Computed values

According to r2SCAN meta-GGA, SnAg2MgS4 [P-42m, no. 111] ((001)-plane biaxial strain: -2%) has a volume per atom of 23.5 A^3/atom. According to HSE06 hybrid DFT, In4ScLuS8 [C2/m, no. 12] ((010)-plane biaxial strain: -1%) has a volume per atom of 23.8 A^3/atom. At the r2SCAN meta-GGA level, Ga2SiTe [I-42d, no. 122] (remark: doubtful) shows an orientationally averaged electronic relative permittivity ε_r,∞ of 12.29 and a directionally averaged long-wavelength refractive index of 3.506. According to SCAN, GaCuCaSr [Amm2, no. 38] (using the SrCaPdGa cell parameters) has a N(E) within ~0.2 eV of E_F of 0.784 states/eV per atom and a mean magnitude of the group velocity on the Fermi surface of 4.217 10⁵ m/s. According to HSE06 hybrid DFT, HgZn3Se4 [P-43m] has a calculated minimum direct band gap of 1.566 eV. According to MACE-MPA-0 (machine-learned potential), Pt3Ir [P4/mmm, no. 123] has a volume per atom of 15.3 A^3/atom. At the DFT (PBEsol) level, SnIn [P4/mmm, no. 123] shows a N(E) within ~0.2 eV of E_F of 0.501 states/eV per atom and a mean magnitude of the group velocity on the Fermi surface of 11.55 10⁵ m/s. At the HSE06 hybrid DFT level, Al2NiMo [Fm-3m, no. 225] (under biaxial strain of +3% in the (001) plane, other dimensions fixed) shows a lowest zone-center optical phonon frequency (negative if imaginary) of 164.4 cm^-1.